r2SCAN gives CoRhRu$_{2}$ [P2/m, No. 10] a density of 11.80 g/cm³, a mean distance to the nearest neighbour of 2.619 Å, a lattice constant a of 4.527 Å, a lattice constant b of 2.635 Å, a lattice constant c of 4.550 Å and a β of the conventional cell of 109.3 °.
r2SCAN gives SiWCN [P3m1, No. 156] a density of 9.098 g/cm³, a mean distance to the nearest neighbour of 1.873 Å, a lattice constant a of 2.910 Å, a lattice constant c of 5.922 Å and a mean distance from the Si site to its 4 nearest neighbours of 1.800 Å.
r2SCAN predicts that Cd$_{6}$Te$_{5}$Se [P31m, No. 157] has a density of 5.641 g/cm³, a mean distance to the nearest neighbour of 2.765 Å, a lattice constant a of 7.936 Å, a lattice constant c of 7.511 Å, a mean distance from Se to its 4 nearest neighbours of 2.677 Å and a mean distance from Te to its 4 nearest neighbours of 2.837 Å.
r2SCAN predicts that AlScBa [P4/nmm, No. 129] has a density of 3.476 g/cm³, a mean distance to the nearest neighbour of 3.153 Å, a lattice constant a of 5.046 Å, a lattice constant c of 7.854 Å and a mean distance from the Al site to its 4 nearest neighbours of 2.925 Å.
r2SCAN predicts that Ga$_{6}$HfMg [P4/mmm, No. 123] has a density of 7.575 g/cm³, a mean distance to the nearest neighbour of 2.865 Å, a lattice constant a of 5.833 Å, a lattice constant c of 4.002 Å and a mean distance from the Hf site to its 12 nearest neighbours of 2.899 Å.
In experiments on Ta (Im-3m), the density is 16600 kg/m³ (at STP). r2SCAN gives ω-Ta a density of 16.34 g/cm³, a mean distance to the nearest neighbour of 2.710 Å, a lattice constant a of 4.848 Å, a lattice constant c of 2.710 Å and a mean distance from the Ta site to its first shell of neighbours of 2.991 Å.
r2SCAN gives ordered Rb0.8Li0.2H [#166] a density of 2.558 g/cm³, a mean distance to the nearest neighbour of 2.814 Å, a lattice constant a of 3.985 Å, a lattice constant c of 50.12 Å and a mean distance from the Li site to its 6 nearest neighbours of 2.565 Å.
r2SCAN gives NiW$_{2}$ [Cmmm, No. 65] a density of 16.76 g/cm³, a mean distance to the nearest neighbour of 2.631 Å, a lattice constant a of 3.829 Å, a lattice constant b of 11.65 Å, a lattice constant c of 3.787 Å and a mean distance from the Ni site to its 8 nearest neighbours of 2.647 Å.